Within HISS, copper silicide (Cu$_{3}$Si$_{2}$) (R$\bar{3}$m, rhombohedral) is found to have a mean density of states in a window of roughly ±0.2 eV centred on E$_{F}$ of 0.210 states/eV per atom.

Within r2SCAN+D3(BJ), a W dopant on a Mo site (W$_{\mathrm{Mo}}$) (site 2 of 2) in V-Mo compound V$_{5}$Mo$_{3}$ (P4/mmm, tetragonal) (site fraction 1/12) is found to have a mean density of states in a window of roughly ±0.4 eV centred on E$_{F}$ of 1.054 states/eV per atom.

Within PBEsol+D3(BJ), MgPbP2 (I-42d) is found to have a volume of 25.9 Å3/atom.

Within PET-OMat-S (machine-learned potential), the Ru-Co-Al compound RuCoAl$_{2}$ (Cmmm, orthorhombic) is found to have an arithmetic mean of the Voigt and Reuss shear moduli of 102.0 GPa, a polycrystalline Young's modulus (Hill) of 257.6 GPa, an elastic modulus C$_{11}$ of 275.9 GPa, an elastic modulus C$_{12}$ of 118.2 GPa, an elastic modulus C$_{13}$ of 133.9 GPa and an elastic modulus C$_{33}$ of 303.9 GPa.

Ti2CPb (C2/m) was studied in DFT-HSE06, where its computed E$_{gap}$ equals 0.00 eV.

The (100) surface of Ta-Nb-Mo compound TaNb$_{2}$Mo$_{3}$ (Pmma, orthorhombic) (9.1 Å thick layer) was studied in HSE12s+SOC, where its work function φ equals 4.68 eV.

Neutral antisite Rh on the Cu sublattice (RhCu) in Ti$_{2}$MnRh$_{2}$CuGa$_{2}$ (P$\bar{4}$m2, tetragonal) (32-atom cell, chemical potentials of the pure elements) was studied in r2SCAN+rVV10, where its energy of formation equals -1.29 eV.

The (100) surface of PrSF (P4/nmm) (3.9 Å film) was studied in DFT-PBEsol, where its net spin moment equals 0.67 Bohr magnetons per atom.

The (001) surface of Zr-Pd-In compound ZrPdIn$_{2}$ (Cmcm, orthorhombic) (3.5 Å thick layer) was studied in DFT-r2SCAN, where its mean density of states in a window of roughly ±0.2 eV centred on E$_{F}$ equals 1.504 states/eV per atom.

Sb substituting for Ta (site 1 of 3) in Ta2S3 (P6322) (1 in 24) was studied in TM (remark: doubtful: it includes the strain energy of another functional's geometry), where its energy of substitution equals 3.95 eV.

The (100) surface of Ga4AlSb5 (I-4m2) (4.3 Å film) was studied in DFT (LDA), where its EA equals 4.11 eV.

A Cu dopant on a Zn site (CuZn) (site 1 of 4) in magnesium mercury zinc telluride (Mg$_{3}$HgZn$_{4}$Te$_{8}$) (P3m1, trigonal) (site fraction 1/12) was studied in optPBE-vdW (remark: doubtful), where its cell spin magnetic moment equals 0.393 μ_B and its maximum local spin moment equals 0.073 μ_B.

yttrium lutetium copper carbide (YLuCu$_{2}$C$_{2}$) (Fmmm, orthorhombic) was studied in DFT-HSE06, where its excess enthalpy over a mechanical mixture of P42/mmc YCuC and P42/mmc LuCuC equals 1.696 meV/atom.

Within DFT-r2SCAN, the Fe-Ga-Sn compound Fe$_{10}$Ga$_{5}$Sn (Immm, orthorhombic) is found to have a computed E$_{gap}$ of 0.00 eV.

Within DFT-r2SCAN, the (110) surface of SrCO3 (Ama2) (10.7 Å film) is found to have a γ$_{surf}$ of 0.34 J/m².

A neutral C vacancy (VC) in cesium copper carbide (CsCuC$_{2}$) (P4$_{2}$/mmc, tetragonal) (32-atom host supercell) was studied in DFT-HSE06 (remark: doubtful: differences from other cells or methods may come from unequal k-meshes, smearings or other settings), where its maximum local spin moment equals 1.065 μ_B.